Computed values

When N_O at the perfect basal screw dislocation in zinc monoxide (P6$_3$mc, #186) (Burgers vector 1/3⟨11-20⟩, line along ⟨11-20⟩, core structure: shuffle set, in the middle of a six-membered ring, one defect per 12.9 Å of line) is calculated with HSE06 on r2SCAN geometries (remark: the same calculation in r2SCAN missed its lab check in Si), the dislocation binding energy for a Fermi level 0.03 eV above the valence band maximum, positive if attractive is 2.71 eV and the dislocation binding energy for a Fermi level 2.46 eV above the valence band maximum, positive if attractive is 0.16 eV. We ran HSE06 on r2SCAN geometries on an In atom (bonded to 5 O at 2.05 to 2.39 Å) in indium zinc oxide (amorphous, 5 In per 1 Zn) (sample 3, generated by quenching, no defect introduced) (remark: such values missed their lab check, which had only other elements; a learned potential made the glass) and found that its ¹¹⁵In C_Q is -349 MHz. When the reaction cyclo[CCCHCHCHCH]* → CCHCHCHCHC* on Mo/Si-terminated tetragonal MoSi2(110) is calculated with optB88-vdW//rev-vdW-DF2 (remark: not checked against measurements), the reaction energy for separately adsorbed reactants and products is -0.01 eV. We ran r2SCAN on HSE06 geometries on Y on Zr's site in ZrSiO4 (I41/amd) (charge +1, spin 1, about C1 symmetry, nucleus: Si with 4 O at 1.60 to 1.66 Å, 3.54 Å from the atom with the most spin) and found that its spin density integrated over the atom's Voronoi cell is -0.009 electrons.